Calculated properties

Within r2SCAN+D3(BJ), Se_{I} (site 2 of 2) in rhombohedral strontium iodide (SrI2) in R-3m, No. 166 (1 in every 16 substituted) is found to have a net spin moment of the cell of 1 μB.
Sn_{Al} in Rh2O3(II)-type aluminum oxide (1 in every 16 substituted) was studied in r²SCAN (remark: doubtful: the cell isn't fully relaxed), where its net spin moment of the cell equals 1 μB and its largest spin moment on one atom equals 0.222 μB.
Er substituting for Y in A-type Y2O3 in P-3m1 (1 in 12) was studied in BEEF-vdW, where its net spin moment of the cell equals 3 μB and its largest spin moment on one atom equals 2.828 μB.
Ir_{Co} in olivine-type cobalt(III) phosphate (1 in every 8 substituted) was studied in GGA-PBEsol (remark: not the ground state), where its net spin moment of the cell equals 28 μB and its largest spin moment on one atom equals 2.874 μB.
Within r²SCAN, Cl substituting for O (4-fold site) in TiTa3O6 in R-3 (1 in 24) (remark: doubtful: two programs disagree under PBEsol) is found to have a net spin moment of the cell of 1 μB.
Within GGA-PBEsol, Va_{As}× (site 3 of 4) in trigonal GaAl5As4Sb2 in P3m1, No. 156 (48 atoms per supercell) (remark: doubtful) is found to have a net spin moment of the cell of 0.333 μB and a largest spin moment on one atom of 0.029 μB.
Mg_{Bi} (site 1 of 2) in triclinic bismuth tantalate (BiTaO4) in P-1, No. 2 (1 in every 4 substituted) was studied in WC, where its net spin moment of the cell equals 0.989 μB and its largest spin moment on one atom equals 0.197 μB.
Within LDA, Va_{S}× (site 1 of 8) in trigonal Hf2ZrTiS8 in P3m1, No. 156 (36 atoms per supercell) (remark: doubtful) is found to have a net spin moment of the cell of 0.001 μB.
Sb_{Ge} in tetragonal Cs3GeF7 in P4/mbm, No. 127 (1 in every 4 substituted) was studied in LDA, where its net spin moment of the cell equals 1 μB and its largest spin moment on one atom equals 0.603 μB.
Pb_{Ag} in monoclinic SrAgCrSe3 in P21/m, No. 11 (1 in every 4 substituted) was studied in GGA-PBEsol, where its net spin moment of the cell equals 13 μB and its largest spin moment on one atom equals 3.180 μB.
Within GGA-PBEsol, W substituting for Mo (14-fold site) in Nb4Mo3Fe in Pmmm (1 in 12) (remark: doubtful) is found to have a net spin moment of the cell of 1.179 μB.
Cd substituting for Ga (site 2 of 2) in In2Ga3N5 in Imm2 (1 in 9) was studied in r2SCAN+rVV10 (remark: doubtful: the moment doesn't fit the electron count, so bands are partly filled on this k-mesh), where its net spin moment of the cell equals 0.750 μB and its largest spin moment on one atom equals 0.132 μB.
Pd substituting for Si in orthorhombic BeSiN2 in Pna21 (1 in 16) was studied in r²SCAN, where its net spin moment of the cell equals 2 μB and its largest spin moment on one atom equals 0.645 μB.
Within r²SCAN, Ni_{Ge} in beta-germanium(IV) nitride in P63/m, No. 176 (Ni doping level: 8.33%) is found to have a net spin moment of the cell of 4 μB and a largest spin moment on one atom of 1.853 μB.
Within r²SCAN, V substituting for In in chalcopyrite AgInS2 in I-42d (1 in 10) is found to have a net spin moment of the cell of 2 μB and a largest spin moment on one atom of 1.750 μB.
Si substituting for Al in Sc2GaAlN4 in Cm (1 in 4) was studied in r²SCAN, where its net spin moment of the cell equals 1 μB and its largest spin moment on one atom equals 0.089 μB.